Simulation summary

When Bi-substituted SiGe (F-43m, Si-site dopant fraction 6.25%, dopant concentration 1.5×10²¹ cm⁻³) (ordered alloy host at its undoped r2SCAN lattice constants, with a periodic neutral impurity array) is calculated with r2SCAN (remark: not checked against measurements), the shift of the Fermi level relative to the conduction band edge due to spin-orbit coupling (rigid-band undoped host, same electron count) is 0.000 eV.
When Si3Ge (P-4m2) doped with antimony to 7.5×10²⁰ cm⁻³ (6.25% of the germanium sites) (ordered alloy host at its undoped r2SCAN lattice constants, with a periodic neutral impurity array) is calculated with r2SCAN (remark: not checked against measurements), the shift of the Fermi level relative to the conduction band edge due to spin-orbit coupling (rigid-band undoped host, same electron count) is 0.000 eV.
When bulk InAs (F-43m) in which 3.12% of the arsenic sites are occupied by germanium (impurity density 5.6×10²⁰ cm⁻³) (periodic dopants (q = 0), undoped r2SCAN+rVV10 cell) is calculated with r2SCAN (remark: not checked against measurements), the change in the hole Fermi energy due to spin-orbit coupling (measured down from the valence band edge, rigid-band undoped host, same hole count) is 0.095 eV.
We ran r2SCAN on ZnO in the P63mc structure containing 8.8×10²⁰ silicon impurities per cubic centimeter on 2.08% of the zinc lattice positions (periodic neutral impurities, r2SCAN lattice of the undoped host) (remark: not checked against measurements) and found that its shift of the Fermi level relative to the conduction band edge due to spin-orbit coupling (rigid-band undoped host, same electron count) is 0.000 eV.
We ran r2SCAN on r2SCAN+rVV10 geometries on 2H-MoS2:Ta (P63/mmc, [Ta] = 3.7×10²⁰ cm⁻³, 2% of Mo sites) (neutral impurities arranged periodically in the bulk layered host, at the pure host's r2SCAN+rVV10 lattice constants) (remark: not checked against measurements) and found that its change in the hole Fermi energy due to spin-orbit coupling (measured down from the valence band edge, rigid-band undoped host, same hole count) is 0.000 eV.
When In-substituted SiGe (F-43m, Ge-site dopant fraction 6.25%, dopant concentration 1.5×10²¹ cm⁻³) (ordered alloy host at its undoped r2SCAN lattice constants, with a periodic neutral impurity array) is calculated with r2SCAN (remark: not checked against measurements), the change in the hole Fermi energy due to spin-orbit coupling (measured down from the valence band edge, rigid-band undoped host, same hole count) is 0.056 eV.
When P42/mnm SnO2 with [F_O] = 1.1×10²¹ cm⁻³ (2.08% of O sites) (periodic neutral impurities, r2SCAN lattice of the undoped host) is calculated with r2SCAN (remark: not checked against measurements), the shift of the Fermi level relative to the conduction band edge due to spin-orbit coupling (rigid-band undoped host, same electron count) is -0.001 eV.
When GaN in the P63mc structure containing 9.2×10²⁰ germanium impurities per cubic centimeter on 2.08% of the gallium lattice positions (periodic neutral impurities, r2SCAN lattice of the undoped host) is calculated with r2SCAN (remark: not checked against measurements), the shift of the Fermi level relative to the conduction band edge due to spin-orbit coupling (rigid-band undoped host, same electron count) is 0.000 eV.
When F-43m 3C-SiC with 1.56% Sb occupancy of the Si site (7.6×10²⁰ cm⁻³) (periodic neutral impurities, r2SCAN lattice of the undoped host) is calculated with r2SCAN (remark: not checked against measurements), the shift of the Fermi level relative to the conduction band edge due to spin-orbit coupling (rigid-band undoped host, same electron count) is 0.000 eV.
When heavily chlorine-doped In2O3 (Ia-3) with 4.17% oxygen-site substitution (1.9×10²¹ cm⁻³) (periodic neutral impurities, r2SCAN lattice of the undoped host) is calculated with r2SCAN (remark: not checked against measurements), the shift of the Fermi level relative to the conduction band edge due to spin-orbit coupling (rigid-band undoped host, same electron count) is -0.002 eV.
We ran r2SCAN on ZnO:Ga (P63mc, [Ga] = 2.6×10²¹ cm⁻³, 6.25% of Zn sites) (periodic neutral impurities, r2SCAN lattice of the undoped host) (remark: not checked against measurements) and found that its shift of the Fermi level relative to the conduction band edge due to spin-orbit coupling (rigid-band undoped host, same electron count) is 0.000 eV.
We ran r2SCAN on ZnO (P63mc) with Nb on 6.25% of the Zn sites (2.6×10²¹ cm⁻³) (periodic array of neutral dopants, at the undoped r2SCAN lattice) (remark: not checked against measurements) and found that its shift of the Fermi level relative to the conduction band edge due to spin-orbit coupling (rigid-band undoped host, same electron count) is 0.000 eV.
We ran r2SCAN on heavily doped β-Ga2O3 (C2/m) in which W occupies 1.67% of the Ga positions (N_W = 6.3×10²⁰ cm⁻³) (periodic array of neutral dopants, site beside 6 O, at the undoped r2SCAN lattice, site symmetry m) (remark: not checked against measurements; dopant states pin the Fermi level, so the carrier count is an estimate) and found that its shift of the Fermi level relative to the conduction band edge due to spin-orbit coupling (rigid-band undoped host, same electron count) is 0.000 eV.
We ran r2SCAN on GaN in the P63mc structure containing 6.1×10²⁰ germanium impurities per cubic centimeter on 1.39% of the gallium lattice positions (periodic neutral impurities, r2SCAN lattice of the undoped host) (remark: not checked against measurements) and found that its shift of the Fermi level relative to the conduction band edge due to spin-orbit coupling (rigid-band undoped host, same electron count) is 0.000 eV.
We ran r2SCAN on heavily doped β-Ga2O3 (C2/m) in which F occupies 1.67% of the O positions (N_F = 9.5×10²⁰ cm⁻³) (periodic array of neutral dopants, site beside 3 Ga (1 of them tetrahedral), at the undoped r2SCAN lattice, site symmetry m) (remark: not checked against measurements; another form is close in energy, and other methods may prefer it) and found that its shift of the Fermi level relative to the conduction band edge due to spin-orbit coupling (rigid-band undoped host, same electron count) is 0.000 eV.
We ran r2SCAN on r2SCAN+rVV10 geometries on 2H-MoSe2:Re (P63/mmc, [Re] = 5.0×10²⁰ cm⁻³, 3.12% of Mo sites) (neutral impurities arranged periodically in the bulk layered host, at the pure host's r2SCAN+rVV10 lattice constants) (remark: not checked against measurements) and found that its shift of the Fermi level relative to the conduction band edge due to spin-orbit coupling (rigid-band undoped host, same electron count) is 0.000 eV.
We ran r2SCAN on ZnO:Hf (P63mc, [Hf] = 1.2×10²¹ cm⁻³, 2.78% of Zn sites) (periodic neutral impurities, r2SCAN lattice of the undoped host) (remark: not checked against measurements) and found that its shift of the Fermi level relative to the conduction band edge due to spin-orbit coupling (rigid-band undoped host, same electron count) is 0.000 eV.
We ran r2SCAN on β-Ga2O3 (C2/m) with W on 4.17% of the Ga sites (1.6×10²¹ cm⁻³) (periodic array of neutral dopants, site beside 6 O, at the undoped r2SCAN lattice, site symmetry m) (remark: not checked against measurements; dopant states pin the Fermi level, so the carrier count is an estimate) and found that its shift of the Fermi level relative to the conduction band edge due to spin-orbit coupling (rigid-band undoped host, same electron count) is 0.000 eV.
We ran r2SCAN on bulk InAs (F-43m) in which 1.56% of the indium sites are occupied by magnesium (impurity density 2.8×10²⁰ cm⁻³) (periodic dopants (q = 0), undoped r2SCAN+rVV10 cell) (remark: not checked against measurements) and found that its change in the hole Fermi energy due to spin-orbit coupling (measured down from the valence band edge, rigid-band undoped host, same hole count) is 0.083 eV.